ordered InP$_{0.5}$As$_{0.5}$ (space group No. 156) | PW91 | atomic volume: 28 A^3/atom
HfTi$_2$N$_3$ (space group No. 11) | PBE | atomic volume: 10 A^3/atom